[vdW-DF3-opt2] NbW₃Pt₂Al₆ [R3m]: DOS within ~0.4 eV of EF = 0.369 states/eV per atom, energy relative to the composition-weighted average of W₂PtAl₃ and Nb₂PtAl₃ in their R-3m forms = -16.99 meV atom⁻¹